{"compound": "bixbyite-phase In2O3(111) after hydroxylation, with 3.4 μ-OH per nm²", "system": "etch step *In + *OH + HF(g) + HF(g) → *In-F + HF(g) + H2O(g) (HF turning OH into H2O, with a second HF as the proton's relay), 1.78 nm² supercell", "method": "rev-vdW-DF2//r²SCAN+rVV10", "remark": "not checked against measurements", "co-adsorption energy of both molecules before reaction (negative if bound) [eV]": -1.09, "reaction energy (from the separated reactants to the separated products) [eV]": -0.38, "reaction energy (from the separated reactants to the adsorbed products, before desorption) [eV]": -2.04}
{"compound": "zinc-blende ZnS(110), with one H2S for each top Zn, a third of them split into SH and H", "system": "etch step *Zn + *SH + HF(g) + H2O(g) → *Zn-F + H2O(g) + H2S(g) (HF turning SH into H2S, with H2O as the proton's relay), 1.22 nm² cell", "method": "rev-vdW-DF2//r²SCAN+rVV10", "remark": "not checked against measurements; the reference surface relaxed to a lower form", "co-adsorption energy of both molecules before reaction (negative if bound) [eV]": -1.08, "reaction energy (from the separated reactants to the separated products, at the best site found) [eV]": 0.15}
{"compound": "β-Si3N4(0001) with 6.0 × 10¹⁴ OH/cm² and 6.0 × 10¹⁴ NH/cm²", "system": "etch step (*N)2(*NH)Si(OH) + HF(g) + H2O(g) → (*N)2(*NH)SiF + H2O(g) + H2O(g) (HF replacing OH, with H2O as the proton's relay), 1.50 nm² supercell", "method": "RPBE//r²SCAN+rVV10", "remark": "not checked against measurements; the surface is metastable, as it has a lower form", "co-adsorption energy of both molecules before reaction (negative if bound) [eV]": -0.58, "reaction energy (from the separated reactants to the separated products) [eV]": -0.41}
{"compound": "amorphous SiO2 surface with 1.4 free OH/nm²", "system": "etch step (*O)3Si(OH) + H2O(g) + H2O(g) → (*O)2Si(OH)2 + *OH + H2O(g) (H2O breaking the Si-O back bond, with a second H2O as the proton's relay), scission of the 1.66 Å bond at the Si with starting Si-O bonds of 1.62, 1.64, 1.64 and 1.66 Å, in-plane cell area 1.45 nm²", "method": "rev-vdW-DF2//r²SCAN+rVV10", "remark": "not checked against measurements; one patch of a glass that a learned potential made; one site of one small amorphous model; the surface is metastable, as it has a lower form", "co-adsorption energy of both molecules before reaction (negative if bound) [eV]": -1.80, "reaction energy (from the separated reactants to the separated products) [eV]": -1.70, "reaction energy (from the separated reactants to the adsorbed products, before desorption) [eV]": -2.12, "desorption energy of the gaseous product [eV]": 0.42}